{"compound": "melt-quenched amorphous InGaZnO₄ (quench rate 3 K/ps)", "system": "Zn atom (with a share of the trapped electrons; neighbours O at 2.01, 2.02 and 2.04 Å; nearest metal In at 2.65 Å; 1.52 Å from the defect) at an O vacancy (charge 0; the missing O was bonded to 2 In, 1 Ga and 1 Zn; nearest metals Zn at 1.5 Å, In at 1.9 Å, Ga at 2.1 Å, In at 3.0 Å and Ga at 3.6 Å)", "method": "r²SCAN", "remark": "not checked against measurements; a learned potential made the glass; includes a lasting rearrangement of the glass; with the core hole its sign may differ", "initial-state Zn 1s binding energy relative to the average for zinc in the defect-free film [eV]": 0.68, "defect-induced initial-state shift in the Zn 1s binding energy of the same atom [eV]": 0.58}
{"compound": "silylated SiO₂ (α-cristobalite, (101) face) with 2.4 –OSi(CH₃)₃ and 2.4 residual OH per nm²", "system": "surface Si atom (bonded to O and 2 C, and to O of the adsorbate; 1.4 Å below the adsorbate-free surface's top heavy atom) beside reacted EtCOOH (turned into C4H9O2 (with CH3 from the slab, on Si)), surface coverage 0.61 nm⁻²", "method": "PBEsol ΔSCF on r2SCAN+rVV10 geometries", "remark": "its lab check passed, but had no case like this; one of several forms of this termination; other products may be lower", "binding energy Eb of the silicon 2p3/2 level with respect to the vacuum level of the surface without adsorbates (calibrated to one measured line) [eV]": 106.04, "ΔEB(Si 2p3/2) relative to the substrate line [eV]": -1.54}
{"compound": "breakdown of Mo(CO)(NO) already adsorbed on molybdenum (110) into Mo(NO)* and CO*", "method": "optB88-vdW//rev-vdW-DF2", "remark": "the same calculation in rev-vdW-DF2 missed its lab check", "activation energy from the adsorbed reactant [eV]": 1.22}
{"compound": "CCCHCHCHCC adsorbate on Ru(10-15)", "method": "rev-vdW-DF2", "minimum bond length from adsorbed-species carbon to surface ruthenium [Å]": 2.03, "maximum C–C bond distance in the adsorbate [Å]": 1.43}